Computed values

VWN₂ (#31) was studied in rev-vdW-DF2, where its DOS near EF (about ±0.2 eV) equals 0.698 states/eV per atom.

Sn₂CdIn (#225) was studied in DFT (PBEsol), where its DOS near EF (about ±0.2 eV) equals 0.557 states/eV per atom.

Within SCAN, rutile vanadium dioxide (#136) (remark: doubtful) is found to have a DOS near EF (about ±0.2 eV) of 0.886 states/eV per atom.

Experimentally, MnPd (CuAuI type, P4/mmm) has an ordered moment of 4.4 μB (for Mn, 298 K, neutron diffraction). Within DFT (PBE), MnPd (#166) (remark: not the ground state) is found to have a DOS near EF (about ±0.2 eV) of 0.728 states/eV per atom, a mean magnitude of the group velocity on the Fermi surface of 4.827 10⁵ m/s, a spin polarisation near the Fermi level of -55.15 % and a maximum spin magnetic moment on a single atom of 3.773 μ_B.